Simulation summary

Compound; Symmetry; Case; Functional; Remark; Principal ²⁹Si hyperfine value (smallest in size) [MHz]; Principal ²⁹Si hyperfine value (middle in size) [MHz]; Principal ²⁹Si hyperfine value (largest in size) [MHz]
diamond cubic Si; -; defect pair of an Au substitutional and an Al substitutional (Au(Si)–Al(Si)), charge -1, spin 1/2, about Cs symmetry, nucleus: Si with 3 Si at 2.34 to 2.37 Å and 1 Al at 2.43 Å, 4.49 Å from the atom with the most spin, mean of 2 alike; HSE06; the isotropic part lacks core polarization; -12.4; -12.5; -22.9
β-Si3N4; P63/m; C on Si's site next to O on N's site, charge 0, spin 1/2, on the N site with 3 Si at a mean 1.73 Å, about Cs symmetry, nucleus: Si with 4 N at 1.72 to 1.76 Å, 2.72 Å from the atom with the most spin, mean of 2 alike; HSE06; the isotropic part lacks core polarization; -31.3; -31.7; -37.4
4H-SiC; P63mc; B on Si's site, 4H polytype, charge 0, spin 1/2, on the hexagonal site of Si, about Cs symmetry, nucleus: Si with 4 C at 1.86 to 1.89 Å, 1.86 Å from the atom with the most spin; HSE06; the isotropic part lacks core polarization; 25.0; 25.2; 26.9